At the a mean-field microkinetic model on optB88-vdW//rev-vdW-DF2 (worse than guessing on published processes) level, rhodium thermal ALD on a Rh(111) substrate with [Rh(Cp)(cod)] as precursor and O2 and CH3OH as first and second co-reactants (doses: 10 Pa for 2 s then 100 Pa for 10 s then 100 Pa for 10 s, with 5 s purges, cod: 1,5-cyclooctadiene) (remark: this model missed its lab check; the model has no sink for the precursor's carbon, so any that stays limits growth; self-limited growth) shows a net Rh growth per cycle (200 °C) of 0.98 atoms/nm², a net Rh growth per cycle (300 °C) of 1.4 atoms/nm² and a net Rh growth per cycle (400 °C) of 1.3 atoms/nm².